[r2SCAN+rVV10 shifted to the HSE06 gap] cesium cerium terbium sulfide (Cs3Ce2TbS6) [#12]: refractive index at 589 nm (perpendicular to the ab plane) = 2.02, refractive index at 589 nm (along a) = 2.09, refractive index at 589 nm (along b) = 2.09
[HSE] NbCeO4Cl [#12]: theoretical band gap = 2.7 eV
[r²SCAN] CrMnIrGe [F-43m]: absorption of a small sphere in water (400 to 700 nm) = 8.7 μm²/μm³, absorption of a small sphere in water (700 to 1350 nm) = 3.4 μm²/μm³
[r2SCAN+rVV10] C4H2O4Pb [#14]: hole density of states mass = 5.2 m_e, effective density of valence states at 300 K = 3e+20 per cm³, distance to the next valence band = 0.00 eV
[r²SCAN] Y-Zn-In compound YZnIn [#186]: electrons per atom (filled shells, Y 4d) = 2.3, band centre from the Fermi level (filled shells, Y 4d) = -2.14 eV, electrons per atom (filled shells, Zn 3d) = 9.9, band centre from the Fermi level (filled shells, Zn 3d) = -7.48 eV, electrons per atom (filled shells, In 5s) = 1.3, band centre from the Fermi level (filled shells, In 5s) = -6.07 eV
[r²SCAN] Ca3Al2 [C2/c]: plasma frequency = 2.74 eV, rms Fermi velocity = 3.85 ×10⁵ m/s, resistivity times mean free path = 27.3 ×10⁻¹⁶ Ω m², lowest plasma frequency = 2.50 eV, highest plasma frequency = 3.06 eV, resistivity times mean free path along best axis = 24.6 ×10⁻¹⁶ Ω m²
[HSE] KV2P3O12 [#9]: theoretical band gap = 2.7 eV
[r²SCAN] Ag-In compound AgIn2 [#225]: bulk modulus = 55 GPa
[r²SCAN] Co-Ni-Cu compound CoNi5Cu2 [#139]: net magnetic moment = 0.0 μB/atom
[r²SCAN] Ba-Cu-Sn compound BaCu4Sn2 [#140]: mean Bader basin volume (Ba) = 26.1 Å³, mean Bader basin volume (Cu) = 15.0 Å³, mean Bader basin volume (Sn) = 24.7 Å³
[HSE] Cs2TiI5Br [I4mm]: theoretical least direct gap = 1.79 eV, theoretical band gap with spin-orbit coupling = 1.50 eV, theoretical least direct gap with spin-orbit coupling = 1.55 eV
[r²SCAN] diniobium nitride [#58]: colour CIELAB (L*) = 77, colour CIELAB (a*) = -1, colour CIELAB (b*) = 2, colour CIELAB (C*) = 2